Simulation summary

compound; case; functional; remark; result
pair of neutral Na and Re atoms in vacuum; lowest-lying state found, unrestricted orbitals; scalar-relativistic Hartree-Fock; unlike r2SCAN's; "N↑ − N↓ at 0.5 Å separation 4; N↑ − N↓ at 1.5 Å separation 4; N↑ − N↓ at 1.6 Å separation 4; N↑ − N↓ at 2 Å separation 6; N↑ − N↓ at 2.2 Å separation 6; N↑ − N↓ at 2.4 Å separation 6"
amorphous-phase InGaZnO4; "In atom (neighbours O at 2.10, 2.11, 2.13, 2.16 and 2.35 Å; nearest metal Ga at 3.27 Å; 2.56 Å from the defect) at an O vacancy (charge +2; the missing O was bonded to 3 In and 1 Ga; nearest metals In at 2.2 Å, Ga at 2.4 Å, In at 2.4 Å, In at 2.6 Å and Ga at 3.4 Å)"; DFT (r2SCAN); "such values missed their lab check, which had only other elements; a learned potential made the glass"; "¹¹⁵In C_Q -139 MHz; η_Q 0.24"